Simulation summary

We ran r²SCAN on HSE06 geometries on a substitutional Be impurity at the C site in 4H-SiC (4H polytype, charge -1, spin 1/2, on the quasi-cubic site of C, about Cs symmetry, nucleus: Si with 3 C at 1.90 to 1.91 Å and 1 Be at 1.97 Å, 1.97 Å from the atom with the most spin, mean of 2 alike) (remark: the isotropic part lacks core polarization) and found that its Fermi-contact hyperfine coupling a for silicon-29 is 27.5 MHz and its ²⁹Si anisotropic hyperfine parameter b (with A∥ = a + 2b) is 0.94 MHz. We ran HSE06 on Zn on Si's site next to interstitial Li in diamond cubic Si (space group Fd-3m) (charge 0, spin 1/2, about C1 symmetry, nucleus: Si with 4 Si at 2.36 to 2.37 Å, 7.69 Å from the atom with the most spin) (remark: probably depends on the cell's size; the isotropic part lacks core polarization) and found that its Fermi-contact hyperfine coupling a for silicon-29 is -7.54 MHz and its ²⁹Si anisotropic hyperfine parameter b (with A∥ = a + 2b) is -3.49 MHz.